First-principles data

We ran r2SCAN+rVV10 on the band of the Si-O stretch of OH bonded to Hf and Si (mixed with the C-C stretch of CH3 bonded to C; one mode per cell) at the reacting site after the step O-H* + Hf(OiPr)4 → O-Hf(OiPr)3* + iPrOH on hydroxylated (101) face of α-cristobalite SiO2 with 4.9 OH nm⁻² present as single silanols (1.6 nm² cell) (remark: not checked against measurements; the product may have lower forms) and found that its infrared intensity (per cell, field normal to the surface) is 18 km/mol. When the recoil ejection of Br from the surface of rearranged form of bare monoclinic HfO2(001), then modified (O replaced by 2 Br: 0.9 per nm²) (kick along the outward normal to the Br atom, which has 3 Br-Hf bonds to the surface and lies 0.69 Å below the highest atom, 1.06 nm² cell at 0 K, one trajectory after a recoil of 6.328 eV) is calculated with r2SCAN molecular dynamics, the rise of the Br (at 14.59 fs) is 0.56 Å, the rise of the Br (at 27.07 fs) is 1.01 Å, the rise of the Br (at 43.81 fs) is 1.54 Å, the rise of the Br (at 61.81 fs) is 2.04 Å, the rise of the Br (at 82.81 fs) is 2.54 Å and the rise of the Br (at 106.81 fs) is 3.02 Å. We ran PBEsol on C diffusion along the Σ27 (115)[1-10] symmetric tilt grain boundary in fcc Cu (remark: the same calculation in r2SCAN missed its lab check) and found that its segregation energy from its most stable site in bulk Cu (negative if bound) is -0.58 eV. We ran RPBE//rev-vdW-DF2 on the surface reaction Ir(CH2CHCH2)3(ads) + O(ads) → Ir(CH2CHCH2)2(CH2CCH2)(ads) + OH(ads) on Ir(211) bearing 7.7 preadsorbed O per nm² (1.82 nm² cell) (remark: the surface itself rearranges; the layer rearranges into a higher form than its reference, and a lower one may exist; it binds differently on the clean surface; the clean surface's cell may differ in width) and found that its energy of the transition state less that on the clean surface, both relative to the gas is 4.24 eV. When Y on Zr's site in HfZrO4 (space group Pc) (polar orthorhombic phase, Hf and Zr in alternate (001) planes, charge +1, spin 1, about C1 symmetry, nucleus: Zr with 7 O at 2.08 to 2.19 Å, 2.13 Å from the atom with the most spin) is calculated with PBEsol on HSE06 geometries (remark: a lower, rearranged state exists; the isotropic part lacks core polarization), the axial ⁹¹Zr hyperfine coupling b (A∥ = a + 2b) is -0.30 MHz. We ran RPBE on r2SCAN geometries on interstitial Ir in ZrSi2 (space group Cmcm) (remark: not checked against measurements) and found that its solution energy (against bulk Ir) is -0.97 eV. When the reaction Ru(CH2CHCH2)2(cod)* + O* → Ru(CH2CHCH2)2* + cyclo[CH(O)CH2CH2CHCHCH2CH2CH]* on Ru(0001) precovered with 7.5 O per nm² (1.59 nm² cell, cod: 1,5-cyclooctadiene) is calculated with harmonic transition-state theory on rev-vdW-DF2 (remark: this method missed its lab check on clean surfaces' barriers; only an estimate, as no saddle converged; may be too fast, as any rise to the separated fragments isn't counted), the log10 of the forward rate constant in s⁻¹ (200 °C, per site at unit coverages) is -22.8, the log10 of the forward rate constant in s⁻¹ (300 °C, per site at unit coverages) is -16.2 and the log10 of the forward rate constant in s⁻¹ (400 °C, per site at unit coverages) is -11.6. When the reaction Hf(N(CH3)2)3(Cp)* → Hf(CH3NCH2)(N(CH3)2)2(Cp)* + H* on Hf/N-terminated HfN(100) is calculated with harmonic transition-state theory on r2SCAN+rVV10//rev-vdW-DF2 (remark: the same calculation in rev-vdW-DF2 missed its lab check on barriers), the log10 of the forward rate constant in s⁻¹ (200 °C) is 2.5, the log10 of the forward rate constant in s⁻¹ (300 °C) is 4.3, the log10 of the forward rate constant in s⁻¹ (400 °C) is 5.6, the log10 of the backward rate constant in s⁻¹ (300 °C, per site at unit coverages) is -8.1 and the log10 of the reaction probability per collision from the gas (300 °C) is 0.0.